Task: estimate the MACE-MPA-0 (machine-learned potential) result for Ti₂HfIr₂CoAl₂ (P4̄m2, #115).
Answer: bulk modulus 165 GPa

Q: What does GFN1-xTB (tight binding) give for titanium molybdenum sulfide (TiMo₂S₆) (Cm, #8) (+2% biaxial strain in the (100) plane)?
A: The calculated smallest direct gap is 0.176 eV.

Task: estimate the GGA-PBEsol result for cobalt aluminum silicide (Co₃Al₂Si) (P4/mmm, #123) (no spin).
Answer: density of states within about 0.4 eV of the Fermi level 0.609 states/eV per atom and energy relative to the ferromagnetic start 10.91 meV per Co atom

Q: What does r2SCAN+rVV10 give for Nb5Ni2 (I4/mmm)?
A: The volume is 15.8 Å³ per atom.

Task: estimate the SCAN+rVV10 result for InAl3N3As (P3m1).
Answer: volume 14.1 Å³ per atom

Task: estimate the HSE result for magnesium cadmium telluride (Mg₄CdTe₅) (P3m1, #156).
Answer: calculated band gap 2.46 eV

Q: What does r2SCAN+D3(BJ) give for OsO₂F₄ (P6₁, #169) (+1% biaxial strain in the (0001) plane)?
A: The strain normal to the (0001) plane is -0.315 %.

Q: What does PET-OMat-S (machine-learned potential) give for nickel digermanide (C2/m, #12)?
A: The bulk modulus is 103 GPa.

Task: estimate the SevenNet-0 (machine-learned potential) result for ilmenite-type manganese metagermanate (R3̄, #148) (-1% biaxial strain in the (0001) plane).
Answer: energy relative to the unstrained cell 2.325 meV/atom and mean in-plane stress, positive in tension -3.420 GPa

Task: estimate the SCAN result for CsRbAgBi intermetallic (Ama2, #40).
Answer: energy relative to the P21/m structure 7.60 meV/atom

Q: What does GGA-PBEsol give for Cd2AlIn3S8 (R-3m)?
A: The formation energy is -0.73 eV per atom.

Task: estimate the PET-OMat-S (machine-learned potential) result for Cs₂CdAsH (P2₁/m, #11).
Answer: volume 36.2 Å³ per atom